[DFT (r2SCAN)] SrPtAs (P6_3/mmc): magnetic moment per atom = 0.00 μ_B/atom